Computed values

Q: What does HSE06 give for BaSrAg2As2 in P-3m1?
A: The calculated band-gap energy is 0.58 eV.

Q: What does HSE06 give for orthorhombic Ba₂VO₃F in Pmmn, No. 59?
A: The calculated band-gap energy is 2.63 eV.

Task: estimate the HSE06 result for tetragonal Ag₂PbCdF₈ in I4̄m2, No. 119.
Answer: calculated band-gap energy 0.81 eV

Q: What does r2SCAN+rVV10 give for Cs2NdTbTe4 in P-3m1 (remark: 4f levels left out)?
A: The calculated band-gap energy is 1.53 eV.

Q: What does HSE06 give for monoclinic CsRbSnTeS₂ in C2/m, No. 12?
A: The calculated band-gap energy is 2.55 eV.

Task: estimate the r2SCAN+rVV10 result for orthorhombic AcI₂Cl in Cmcm, No. 63.
Answer: calculated band-gap energy 3.52 eV

Task: estimate the HSE06 result for trigonal Rb₂CrAgH₆ in P3̄m1, No. 164.
Answer: calculated band-gap energy 3.11 eV

Task: estimate the r2SCAN result for cubic CaYB₁₂ in Fm3̄m, No. 225.
Answer: calculated band-gap energy 0.00 eV

Task: estimate the HSE06 result for orthorhombic Y₃CSe₂ in Fddd, No. 70.
Answer: calculated band-gap energy 0.00 eV

Task: estimate the r2SCAN+rVV10 result for TlInBi in P-6m2.
Answer: calculated band-gap energy 0.00 eV

Task: estimate the r2SCAN+rVV10 result for cubic Fr₂NaPuI₆ in Fm3̄m, No. 225.
Answer: calculated band-gap energy 1.07 eV

Q: What does r2SCAN give for monoclinic PbSe₂O₅ in P2₁/c, No. 14?
A: The calculated band-gap energy is 3.68 eV.